r²SCAN predicts that the (130) surface of MgThSe3 in Cmcm has an ionization energy of 4.72 eV. r2SCAN+rVV10 predicts that NaCl-type potassium iodide has a shear modulus of 7 GPa and a Young's modulus of 18 GPa. Measurements on it find a shear modulus of 6.2 GPa (cubic) and a Young's modulus of 14 GPa.